Calculated properties

bare (110)-oriented molybdenum surface, surface Mo atom (bonded to 10 Mo, and to 2 C of the adsorbate; 0.1 Å above the adsorbate-free surface's top heavy atom; one of 2 alike) beside intact adsorbed SiPh(OMe)3, adsorption density 0.65 nm⁻² / RPBE ΔSCF on r2SCAN+rVV10 geometries (remark: its lab check passed, but had no case like this) / binding energy of the Mo 3d5/2 photoemission line (zero at the Fermi level, calibrated using one measured line) 227.74 eV / XPS chemical shift of Mo 3d5/2 from the substrate component -0.16 eV